Simulation summary

* Cs2ThCl6 in Fm-3m, Rb atom occupying a Cs lattice site, 1 in 8: r2SCAN meta-GGA energy of substitution 0.29 eV
* SrCa8Pd6 in R-3: HSE06 hybrid DFT electronic DOS in a window of about ±0.4 eV centered on the Fermi energy 0.386 states/eV per atom
* FrZnBi (11-20) surface in P-6m2, 7.0 Å film: r2SCAN meta-GGA ionisation energy 3.55 eV
* Sr2AuCu3Sn4 in P-4m2, neutral Sn-site vacancy (site 1 of 3), 30-atom cell: r2SCAN meta-GGA electronic DOS in a window of about ±0.4 eV centered on the Fermi energy 0.404 states/eV per atom
* tetragonal VIr, As atom occupying a vanadium lattice site, 1 in 16: AM05 (remark: doubtful: it includes the strain energy of another functional's geometry) energy of substitution 0.82 eV
* Sc2Zr2Ag in I4/mmm: r2SCAN+D3(BJ) electronic DOS in a window of about ±0.2 eV centered on the Fermi energy 1.162 states/eV per atom
* La3ZnO6 in Cmc2_1, neutral La-site vacancy (site 1 of 2), 40-atom cell: BEEF-vdW electronic DOS in a window of about ±0.4 eV centered on the Fermi energy 0.947 states/eV per atom
* CaHfO3 in R-3, (11-20) surface, 5.5 Å film: HSE06 hybrid DFT surface energy 1.22 J/m2
* ScZnGaAl in Pmmm, neutral Al-on-Sc antisite, 32-atom cell: HISS electronic DOS in a window of about ±0.4 eV centered on the Fermi energy 0.269 states/eV per atom
* Zn2ZrF8 (001) surface in C2/m, 12.8 Å film: WC ionisation energy 8.24 eV
* RuZn2Si (10-10) surface in P6_3/mmc, 10.3 Å film: DFT (PBEsol) surface energy 2.05 J/m2
* half-Heusler TiRhSb (110) surface, 10.7 Å film: DFT (PBEsol) ionisation energy 4.29 eV
* Cs2CdGeTe4 in I-42m, (100) surface, 9.0 Å film: WC (remark: doubtful: it includes the strain energy of another functional's geometry) surface energy 0.19 J/m2
* Cs2CaZn2Se2S2 in C2/m: r2SCAN meta-GGA bulk modulus B 28 GPa
* Ba2Ni2As2N in P-1: PBEsol+DMFT maximum dynamically screened moment of a d shell in the paramagnetic state 0.109 Bohr magnetons, largest instantaneous d-shell magnetic moment 1.084 Bohr magnetons, m*/m_band 1.241
* BeCdHgS3 in P3m1: DFT (PBEsol) θ_D from the mean sound velocity 231.7 K
* LuPtP in P-6m2, (11-20) surface, 10.1 Å film: HSE06 hybrid DFT electronic DOS in a window of about ±0.2 eV centered on the Fermi energy 0.265 states/eV per atom
* Co (111) surface in Fm-3m, 4.0 Å film: MVS (remark: doubtful) net magnetization 1.71 Bohr magnetons per atom
* Sc3GaAl2N6 in P-3m1, neutral Ga-on-Sc antisite (site 2 of 2), 48-atom cell, from the pure elements: r2SCAN meta-GGA formation enthalpy 4.00 eV
* Rh2Ge, (100)-oriented film, about 11 Å thick, with Co for the outermost Rh: DFT (PBEsol) average distance from each atom to its closest neighbor 2.460 angstrom, thickness excluding van der Waals radii 9.559 angstrom, distance from a substituted site to the nearest host atom in the film 2.415 angstrom
* B2 PtAl in Pm-3m, (110) surface, 8.6 Å film: vdW-DF-cx workfunction 4.86 eV
* Y3Sc2AlN6 in C2/m, neutral Sc-on-Y antisite (site 2 of 2), 36-atom cell: r2SCAN meta-GGA average outward relaxation of the first-neighbor shell around the defect -0.084 angstrom, maximum atomic displacement in the host lattice 0.171 angstrom
* Zr2Ti4MoN7 in C2/m, (100) surface, 9.6 Å film: DFT-LDA electronic DOS in a window of about ±0.2 eV centered on the Fermi energy 0.499 states/eV per atom
* YSc2In3Te6 in C2/m, Pb atom occupying an In lattice site (site 2 of 2), 1 in 9: r2SCAN meta-GGA unit cell dimension a 7.476 angstrom, b-axis lattice constant 12.88 angstrom, c 8.258 angstrom, mean distance between the dopant and its 6 nearest neighbours 3.295 angstrom, change in average atomic volume -0.641 %